Formula; Symmetry; Case; Functional; Density of states within about 0.2 eV of the Fermi level [states/eV per atom]; Spin polarisation near the Fermi level [%]; Largest spin moment on one atom [μB]
rutile chromium(IV) oxide; P4_2/mnm; (1 0 0) slab, 8.8-Å-thick slab; DFT (PBEsol); 0.376; 99.92; 2.134